Simulation summary

Sr2Ca2Bi2S (space group I4/mmm), (100) surface, 12.9 Å film by r2SCAN -> electron affinity χ 2.9 eV
Ba2PI (space group R-3m), (11-20) surface, 4.7 Å film by HSE12+SOC -> electron affinity χ 1.4 eV
Al₅NP₃As (space group Imm2, No. 44), (010) surface plane, 3.8 Å thick by HSE12 -> electron affinity χ 3.6 eV
Cs₂Ni₃S₄ (space group Fmmm, No. 69), (110) surface plane, 5.0 Å thick by r²SCAN+rVV10 (remark: doubtful: the cells may differ in a second way, such as a distortion that only some of them made, so their differences needn't come from the stated change) -> electron affinity χ 2.8 eV